Crystal, Symmetry, Case, Theory, Remark, Result
ThCuPO, "P4/nmm, #129", -, r²SCAN, -, volume per atom 16 Å³ per atom
Ca2Mn(PO4)2·2H2O, P-1, -, r2SCAN+U, without LO-TO splitting, highest optical phonon frequency at Γ 3244 cm⁻¹
BaSe₃ (barium triselenide), "P4̄2₁m, #113", -, r2SCAN+rVV10, -, upper limit of the phonon spectrum 255 cm⁻¹; maximum ωLO(Γ) 255 cm⁻¹; arithmetic mean of the phonon frequencies 117 cm⁻¹; Debye temperature θD from the average phonon frequency 225 K; maximum phonon gap width Δω_max 93 cm⁻¹; E_ZPE 21.8 meV per atom
tetradymite-type Sb₂Te₂Se, "R3̄m, #166", Te 3d5/2 photoelectron line, HSE06, -, VBM-referenced binding energy (BE) 569.53 eV